{"formula": "atomic hydrogen on the bare Pd(111) surface", "case": "θ = 0.95 nm⁻²", "xc": "rev-vdW-DF2", "shortest bond from adsorbate H to surface Pd [Å]": 1.80}
{"formula": "gas-phase reaction BMe3(NH2Me) → BMe3 + MeNH2", "xc": "a collision-limit estimate on ωB97M-V//PBE0-D3(BJ)", "remark": "not checked against measurements; at the collision or kT/h limit", "log10 of an upper bound on the high-pressure rate constant in s⁻¹ (400 °C)": 13.1}
{"formula": "adsorbate-free cubic-phase TaN(100) with structural distortion", "case": "C atom (bonded to 3 H and Si; one of 3 alike) of intact adsorbed SiMe3Cl, θ = 0.65 nm⁻²", "xc": "r2SCAN on r2SCAN+rVV10 geometries", "remark": "the thin slab distorts; the surface is metastable, as it has a lower form; at best metastable, as a reacted form is lower; a charge-transfer final state, so the main line may lie higher", "Bader charge of C (with the core hole, counting its charge) [e]": -1.55, "adsorbate's gain of Bader electrons with the core hole (which overstates the charge transfer)": 0.72}
{"formula": "MoO2 on Mo(110)", "xc": "optB88-vdW//rev-vdW-DF2", "remark": "the same calculation in rev-vdW-DF2 missed its lab check on binding energies; some starts fell apart, so it may be short-lived", "harmonic free energy of adsorption at 10 Pa (200 °C) [eV]": -4.83, "harmonic free energy of adsorption at 10 Pa (300 °C) [eV]": -4.54, "harmonic free energy of adsorption at 10 Pa (400 °C) [eV]": -4.25}
{"formula": "amorphous InGaZnO_x (In/Ga/Zn molar ratio 1/2/1)", "case": "Ga atom (bonded to 4 O; 3.89 Å from the defect) at an O vacancy (charge 0; the missing O was bonded to 2 Ga and 1 Zn; nearest metals Zn at 1.6 Å, Ga at 1.6 Å, Ga at 1.6 Å, Ga at 3.1 Å and Ga at 3.3 Å)", "xc": "HSE06 on r2SCAN geometries", "remark": "such values missed their lab check; a learned potential made the glass; the sign means little, as η is near 1", "quadrupole coupling C_Q of ⁷¹Ga [MHz]": 12.8}
{"formula": "Zn-doped wurtzite BeO with Zn on 41.7% of cation sites", "case": "σ = 0, monodomain, single SQS configuration, Be28Zn20O48", "xc": "HSE06", "remark": "not checked against measurements", "elastic constant C11 [GPa]": 193, "elastic constant C12 [GPa]": 81, "elastic constant C13 [GPa]": 105, "elastic constant C33 [GPa]": 324, "elastic constant C44 [GPa]": 75}
{"formula": "amorphous Si3N4 with 4.3 NH2 and 4.3 NH per nm²", "case": "tetrakis(dimethylamido)hafnium adsorbed on a full inhibitor layer of methanesulfonic acid (bound by MeSO3H + NH2* → CH3SO3* + NH3; 3.4 per nm²), less one molecule per cell,, 1.16 nm² cell", "xc": "r2SCAN+rVV10", "remark": "one patch of a glass that a learned potential made; the slab has a lower form", "shortest distance from the molecule's Hf to an inhibitor's O [Å]": 2.48, "height of the precursor's Hf above the undisturbed layer's top heavy atom [Å]": 1.4, "net Bader charge of the adsorbed molecule [e]": 0.02}
{"formula": "gas-phase reaction WBr6 + H2 → WHBr5 + HBr", "xc": "CCSD(T)//PBE0-D3(BJ)", "remark": "not checked against measurements", "reaction enthalpy at 298 K [kJ/mol]": 46.5}
{"formula": "Mo/N-terminated β-Mo2N(001) with adsorbed MoONCl2", "xc": "rev-vdW-DF2", "remark": "this method missed its lab check", "formation energy (against Mo(s), HCl(g), NH3(g), H2O(g) and H2(g)) [eV]": -4.62}
{"formula": "the aqueous cleavage of the Si-N bond of Si(NH2)2F-N(SiH3)2 (a cluster model of silicon nitride) by acid hydrolysis with H3O⁺", "case": "3 further explicit waters, etchant at 1 mol/L, associative path", "xc": "ωB97M-V/SMD//B3LYP-D4", "remark": "this method missed its lab check", "electronic energy of the reactant complex relative to the separated reactants [kJ/mol]": -64.5, "electronic energy of the first transition state relative to the separated reactants (Si-O forms) [kJ/mol]": -56.3, "electronic energy of the first intermediate relative to the separated reactants (adduct) [kJ/mol]": -85.2, "electronic energy of the second transition state relative to the separated reactants (H transfer) [kJ/mol]": -74.4, "electronic energy of the second intermediate relative to the separated reactants (adduct) [kJ/mol]": -85.1, "electronic energy of the third transition state relative to the separated reactants (2 H transfers) [kJ/mol]": -84.0}
{"formula": "the gas-phase silylation InCl3 + SiHCl3 → In(SiCl3)Cl2 + HCl", "xc": "ωB97M-V//ωB97X-D3(BJ)", "remark": "not checked against measurements", "activation enthalpy at 298 K (from separated reactants, singlet path) [kJ/mol]": 155.1}
{"formula": "amorphous SiO2 surface with an OH density of 4.1 nm⁻²", "case": "reaction [C2H3O2]* + TiCl4 → Cl* + [C2H3O2]TiCl3 at a full inhibitor layer of acetic acid (bound by AcOH + OH* → C2H3O2* + H2O; 3.4 per nm²), in-plane cell area 1.45 nm²", "xc": "HSE06-D3(BJ)//r2SCAN+rVV10", "remark": "not checked against measurements; an unconfirmed saddle; one patch of a glass that a learned potential made; the slab has a lower form", "transition-state energy (relative to the separated reactants) [eV]": 0.55, "activation barrier (from the adsorbed state) [eV]": 1.42}
{"formula": "reaction Rh(acac)(CO)2(g) + 49/4 O3(g) → Rh(s) + 7 CO2(g) + 5/4 H2(g) + 49/4 O2(g) + 9/4 H2O(g)", "case": "acac: acetylacetonate", "xc": "CCSD(T) with measured sublimation enthalpies", "reaction enthalpy at 298 K [eV]": -45.77}
{"formula": "aqueous Hf-O scission with H2O2 as the etching species (no O-O cleavage, Hf(OH)2F-OHf(OH)3 cluster for HfO2)", "case": "pathway with the entering group first bound to the metal, at 1 M etchant with 3 more explicit waters", "xc": "ωB97M-V/C-PCM//B3LYP-D4", "remark": "this method missed its lab check; the change with temperature is unreliable; the metal has fewer neighbors than in many solids, so may react far more easily than its film; the metal may hold too few waters; ωB97M-V's barriers on metals are below measured ones; forms with a further bridge, which can be much lower, were left out", "log10 of the Eyring rate per bond in s⁻¹ (80 °C, 1 mol/L of etchant)": 2.3}
{"formula": "Ru (0001), bare", "case": "bis(ethylcyclopentadienyl)ruthenium adsorbed on a full inhibitor layer of diethyl disulfide (bound by Et2S2 → 2 C2H5S*; 2.5 per nm²), less one molecule per cell,, in-plane cell area 1.57 nm²", "xc": "rev-vdW-DF2//r2SCAN+rVV10", "remark": "not checked against measurements", "molecular adsorption energy (negative if bound) [eV]": -0.97}
{"formula": "Hf0.5Zr0.5O2, tetragonal, S.G. P42/nmc", "case": "lattice-matched to the polar phase's (111) plane under -2% biaxial strain, own minimum-energy orientation, cation disorder from a single Hf16Zr16O64 SQS", "xc": "r2SCAN", "remark": "not checked against measurements; the tetragonal cell is distorted, and is tetragonal only on average", "shortest edge of the pseudocubic cell [Å]": 5.127, "middle edge of the pseudocubic cell [Å]": 5.130, "longest edge of the pseudocubic cell [Å]": 5.292}